Simulation summary

1. the gas-phase dissociative electron attachment e⁻ + GeCl3(OtBu) → GeCl2(OtBu) + Cl⁻: PBE0-D3(BJ)//ωB97X-D3(BJ) (remark: not checked against measurements) thermochemical threshold at 0 K 0.27 eV
2. Σ21 (4-21)[11-2] symmetric tilt grain boundary in rock-salt HfN: r2SCAN meta-GGA (remark: not checked against measurements) grain boundary energy per unit area 1.758 J/m^2, excess volume per unit interface area 0.65 Å
3. O vacancy near the interface of SiO2 on a Si0.75Ge0.25(001) layer strained to the Si lattice, 2-coordinated site (all Si) in amorphous SiO2, 4.5 Å away from interface 2: HSE06 hybrid DFT (remark: one site in one model; this method missed its lab check) isotropic 29Si hyperfine splitting constant of the atom bearing the most spin density, in the +1 charge state -1140.9 MHz
4. zinc-blende boron arsenide, interstitial tungsten atom (W_i), at the chemical-potential limit giving the lowest formation energy, Δμ(W) = -0.61 eV (elemental reference): r²SCAN with HSE06 band edges (remark: a lower state may be missing; not checked against measurements) defect formation energy at the valence band maximum (q = +2) 6.18 eV, defect formation energy at the valence band maximum (q = +1) 6.34 eV, defect formation energy at the valence band maximum (q = 0) 7.04 eV, defect formation energy at the valence band maximum (q = -1) 8.98 eV, defect formation energy at mid-gap 7.04 eV
5. InGaZnO4 (P2/m), interstitial N, with its cations ordered, net spin 1 μB at charge +2 and 2 μB at charge +1, in a metastable form at charge +2: HISS (remark: one charge is never the lowest (negative U); such values missed their lab check) vertical emission energy for radiative electron capture at charge state +2 0.92 eV, E_abs for hole photoemission to the valence band from q = +2 (vertical) 3.13 eV
6. gas-phase reaction NbF4(OtBu) → NbF4 + OtBu: PBE0-D3(BJ) d(Nb-O) to the leaving ligand in the reactant 1.806 Å, sum of Wiberg-Mayer bond orders to the leaving ligand 1.19, relaxed bond force constant k_relaxed for the bond that dissociates 463 N/m, sum of Bader atomic charges over the leaving ligand in the reactant -0.43 e, electronic bond dissociation energy without fragment relaxation 493 kJ mol⁻¹
7. atomic H adsorbed on Mo(110) precovered with 7.1 Cl per nm², 1.12 nm² cell: rev-vdW-DF2 (remark: this method missed its lab check on clean surfaces) E_form (ref. H2(g)) -0.27 eV, shift in adsorption energy vs. the clean surface (positive if weaker) 0.44 eV
8. gas-phase DEA reaction AsOCl2 + e⁻ → AsOCl⁻ + Cl: B2GP-PLYP-D3(BJ)//ωB97X-D3(BJ) (remark: not checked against measurements) thermochemical threshold at 0 K -0.64 eV
9. alpha-Al2O3 (R-3c), La on Al's site: DD-RSH-CAM (remark: a charge may not be stable) luminescence band width at room temperature for capture of an electron by the defect with charge +1 0.98 eV
10. elementary step SiCl3OH* + * → SiCl2OH* + Cl* on Mo3Si(110) with Si termination: rev-vdW-DF2 (remark: this method missed its lab check; DFT didn't follow the whole path) intrinsic activation energy of the surface step, from the adsorbed reactant 0.23 eV, saddle-point energy with respect to the gaseous reactant -0.36 eV
11. dissociative ionization of gaseous SbCl2(SH) to SbCl2⁺ + SH + 2e⁻ by electron impact: ωB97M-V//ωB97X-D3(BJ) (remark: not checked against measurements) thermochemical threshold at 0 K 10.89 eV
12. an NbOI2-type monolayer of NbOI2, at +2% strain along the metal-oxygen chain axis with the other axis held, relaxed from a polar start: HSE06 on r²SCAN+rVV10 geometries (remark: not checked against measurements) theoretical electronic band gap 1.95 eV
13. one fluorine atom introduced into the amorphous Ti35Si22N43 structure, avg. across cells: r2SCAN meta-GGA (remark: not checked against measurements; a learned potential made the glass) zero-point correction to the activation energy of permeation (from F2 gas) 0.01 eV
14. glassy AlOF, reaction Al(NMe2)2* + F* → Al vacancy + AlF(NMe2)2(g) at a top Al atom (originally bonded to 4 F and 2 O), reconstructed surface, 1.39 nm² cell: rev-vdW-DF2//r²SCAN+rVV10 (remark: not checked against measurements; one site of one small amorphous model) energy cost of releasing the etch product from the surface into the gas phase 5.07 eV
15. hydroxylated monoclinic ZrO2(-111), with 4.5 bridging OH per nm², reaction O-H* + HfCl4 → O-HfCl3* + HCl (first ligand exchange), 1.33 nm² cell: r²SCAN+rVV10 ZPE contribution to the saddle-point energy relative to the separated reactants 0.00 eV, zero-point correction to ΔE_rxn, from the separated reactants to the separated products -0.10 eV
16. initially bare wurtzite ZnO(10-10), after replacing 3.0 O per nm² by 2 Cl each, removal of one surface atom as ZnCl2(g), 1.34 nm² cell: RPBE//r²SCAN+rVV10 (remark: not checked against measurements; a rebuilt layer, which a real surface needn't reach; an upper bound) energy cost of removal at the easiest site found, with any ligands abstracted from the surface 1.22 eV
17. gas-phase DEA reaction MoO2F + e⁻ → MoO2⁻ + F: CCSD(T)//ωB97X-D3(BJ) (remark: not checked against measurements; some of this molecule's thresholds have a large triples correction) thermochemical threshold at 0 K 3.84 eV
18. gas-phase reaction Al(CH3CH(CH2)CH3)Cl2 → Al(CH3)Cl2 + CH3CHCH2: transition-state theory on PBE0-D3(BJ) with Lindemann falloff (remark: the same calculation in ωB97M-V missed its lab check on main-group rates) log10 k(T, p) in s⁻¹ for T = 300 °C, p = 100 Pa, bath gas N2 -0.5
19. alpha-quartz SiO2 (P3221), Al on Si's site next to interstitial Cu, charge -1, spin 1/2, about C2 symmetry, nucleus: O with 2 Si at 1.62 Å, 4.59 Å from the atom with the most spin, mean of 2 alike: HSE06 hybrid DFT (remark: this charge is never the stable one) p-orbital spin population in the atom's PAW sphere 0.005 electrons
20. the gas-phase reaction WCl5(NH3) → WCl5 + NH3: PBE0-D3(BJ) (remark: this method missed its lab check; spin-orbit coupling is treated only roughly) bond dissociation enthalpy at 298 K 114.2 kJ mol⁻¹, molar reaction entropy Δ_rS_m at 298 K and 1 bar 133 J/(mol K)
21. short-circuited Mo(110)/Hf0.5Zr0.5O2(001)/Mo(110) capacitor with a polar Pca2_1 film, 8 cation planes thick, ordered alloy, bcc Mo strained to fit the film, abrupt single-domain model, polarization counted from cubic fluorite, with Ti in place of all the outermost cations at its top interface: TASK on r²SCAN+rVV10 geometries (remark: not checked against measurements) Φ_Bn(P↑) − Φ_Bn(P↓), averaged over both interfaces 0.55 eV
22. wurtzite GaN doped with 50% Sc on the cation sites, (0001)-oriented film at -3% biaxial strain, single Ga24Sc24N48 special quasirandom structure, lowest unconstrained polarization-switching path found for 48 formula units: r2SCAN meta-GGA (remark: not checked against measurements) switching barrier E_b 77.0 meV per formula unit
23. tetragonal P42/nmc ZrO2 with Ga substituting 6.25% of the cation sites and charge-compensating vacancies on 1.56% of the O sites, in-plane lattice fixed to the polar phase's (001) plane at +1% biaxial strain, most stable orientation of this phase, one Zr30Ga2O63 special quasirandom structure: DFT-LDA (remark: not checked against measurements) shortest pseudocubic lattice parameter 4.991 Å, intermediate edge length of the pseudocubic cell 5.057 Å, long-axis lattice parameter of the pseudocubic cell 5.249 Å
24. wurtzite-structure (B4) CoO(0001) with 5.7 bridging OH per nm², standing in for the native oxide of cobalt, tricarbonyl(trimethylenemethane)ruthenium adsorbed, 1.40 nm² supercell: r²SCAN+rVV10 supercell dipole moment change due to adsorption, positive when the positive end points to the vacuum 0.02 e Å, zero-point energy correction to the adsorption energy 0.01 eV, harmonic adsorption entropy at 250 °C and 1 bar -175 J/(mol K)